Simulation summary

With DFT (r2SCAN), we obtain for tetragonal La2Ag3ZnAl4 (P-4m2, #115) a Fermi-level DOS projected onto La 5d orbitals (per eV per La atom) of 1.07, a Fermi-level DOS projected onto La 4f orbitals (per eV per La atom) of 0.082, a Fermi-level DOS projected onto Ag 4d orbitals (per eV per Ag atom) of 0.077, a Fermi-level DOS projected onto Zn 3d orbitals (per eV per Zn atom) of 0.013 and a Fermi-level DOS projected onto Al 3p orbitals (per eV per Al atom) of 0.47.

With DFT (r2SCAN), we obtain for rhombohedral Y4Rh2Ir (R-3m, #166) a Fermi-level DOS projected onto Y 4d orbitals (per eV per Y atom) of 0.53, a Fermi-level DOS projected onto Rh 4d orbitals (per eV per Rh atom) of 0.16 and a Fermi-level DOS projected onto Ir 5d orbitals (per eV per Ir atom) of 0.12.

With DFT (r2SCAN), we obtain for monoclinic Ca2PdScO6 (P21/c, #14) a Fermi-level DOS projected onto Ca 3d orbitals (per eV per Ca atom) of 0.059, a Fermi-level DOS projected onto Pd 4d orbitals (per eV per Pd atom) of 1.18, a Fermi-level DOS projected onto Sc 3d orbitals (per eV per Sc atom) of 0.029 and a Fermi-level DOS projected onto O 2p orbitals (per eV per O atom) of 0.53.

With DFT (r2SCAN), we obtain for orthorhombic YZrCo6B4 (Pmmm, #47) a Fermi-level DOS projected onto Y 4d orbitals (per eV per Y atom) of 0.12, a Fermi-level DOS projected onto Zr 4d orbitals (per eV per Zr atom) of 0.42, a Fermi-level DOS projected onto Co 3d orbitals (per eV per Co atom) of 0.25 and a Fermi-level DOS projected onto B 2p orbitals (per eV per B atom) of 0.092.

With DFT (r2SCAN), we obtain for tetragonal ZrRuPtIn (I-4m2, #119) a Fermi-level DOS projected onto Zr 4d orbitals (per eV per Zr atom) of 0.29, a Fermi-level DOS projected onto Ru 4d orbitals (per eV per Ru atom) of 0.31, a Fermi-level DOS projected onto Pt 5d orbitals (per eV per Pt atom) of 0.12, a Fermi-level DOS projected onto In 5s orbitals (per eV per In atom) of 0.019 and a Fermi-level DOS projected onto In 5p orbitals (per eV per In atom) of 0.18.

With DFT (r2SCAN), we obtain for Y2Ni4ZnAs3 (P-4m2) a Fermi-level DOS projected onto Y 4d orbitals (per eV per Y atom) of 0.48, a Fermi-level DOS projected onto Ni 3d orbitals (per eV per Ni atom) of 0.52, a Fermi-level DOS projected onto Zn 3d orbitals (per eV per Zn atom) of 0.013, a Fermi-level DOS projected onto As 4s orbitals (per eV per As atom) of 0.024 and a Fermi-level DOS projected onto As 4p orbitals (per eV per As atom) of 0.26.

Calculations on Ta2V3Ge (P63/mmc) with DFT (r2SCAN) yield a Fermi-level DOS projected onto Ta 5d orbitals (per eV per Ta atom) of 0.89, a Fermi-level DOS projected onto V 3d orbitals (per eV per V atom) of 1.32, a Fermi-level DOS projected onto Ge 4s orbitals (per eV per Ge atom) of 0.056 and a Fermi-level DOS projected onto Ge 4p orbitals (per eV per Ge atom) of 0.27.

With DFT (r2SCAN), we obtain for Ce2Ni3Os (R-3m) a Fermi-level DOS projected onto Ce 5d orbitals (per eV per Ce atom) of 0.50, a Fermi-level DOS projected onto Ce 4f orbitals (per eV per Ce atom) of 1.38, a Fermi-level DOS projected onto Ni 3d orbitals (per eV per Ni atom) of 0.51 and a Fermi-level DOS projected onto Os 5d orbitals (per eV per Os atom) of 0.36.

Calculations on cubic LiMgPdSb (F-43m, #216) with DFT (r2SCAN) yield a Fermi-level DOS projected onto Pd 4d orbitals (per eV per Pd atom) of 0.091, a Fermi-level DOS projected onto Sb 5s orbitals (per eV per Sb atom) of 0.034 and a Fermi-level DOS projected onto Sb 5p orbitals (per eV per Sb atom) of 0.094.

Calculations on Zr3Rh2Cu (Cmmm) with DFT (r2SCAN) yield a Fermi-level DOS projected onto Zr 4d orbitals (per eV per Zr atom) of 0.85, a Fermi-level DOS projected onto Rh 4d orbitals (per eV per Rh atom) of 0.52 and a Fermi-level DOS projected onto Cu 3d orbitals (per eV per Cu atom) of 0.12.

Calculations on Sc4CuZn (P4/mmm) with DFT (r2SCAN) yield a Fermi-level DOS projected onto Sc 3d orbitals (per eV per Sc atom) of 0.95, a Fermi-level DOS projected onto Cu 3d orbitals (per eV per Cu atom) of 0.12 and a Fermi-level DOS projected onto Zn 3d orbitals (per eV per Zn atom) of 0.014.

With DFT (r2SCAN), we obtain for orthorhombic Y3Mg2Zr2 (Cmmm, #65) a Fermi-level DOS projected onto Y 4d orbitals (per eV per Y atom) of 0.85 and a Fermi-level DOS projected onto Zr 4d orbitals (per eV per Zr atom) of 0.80.